Simulation summary

Crystal  Symmetry  Functional  Calculated band gap [eV]
Cu1 Ga1 La1  Imm2, #44  hybrid DFT (HSE06)  0.0
Na2 Sc1 Te4 Y1  P2/m, #10  DFT (PBEsol)  0.7
ordered Cd0.75Zn0.25S  P-43m, #215  PBE0-1/3  3.6
IF5 (iodine(V) fluoride)  Cmc21, #36  HSE06+D3(BJ)  6.6